First-principles data

r2SCAN + T-matrix and Boltzmann transport run on ZnInGaO4 (R3m, No. 160), Mg_Ga center, orientationally averaged, ordered configuration, -1 charge state, without scattering by free carriers (remark: this method missed its lab check on dopants that give free carriers; the defect's scattering is probably a little low; the real, disordered material conducts heat much less well) finished: threshold defect concentration (lowering the lattice thermal conductivity at 300 K by 10%) = 2.9e+20 cm⁻³
PBEsol (partly with r2SCAN force constants) + T-matrix and Boltzmann transport run on 4H-SiC (P63mc, No. 186), Pb_Si center, 4H, Si h-site, charge state 0, isotropic average (remark: the same calculation in r2SCAN missed its lab check; from a small supercell, whose images affect the defect strongly) finished: threshold defect concentration (lowering the lattice thermal conductivity at 300 K by 10%) = 9.6e+17 cm⁻³, threshold defect concentration (lowering the lattice thermal conductivity at 300 K by 50%) = 2.9e+19 cm⁻³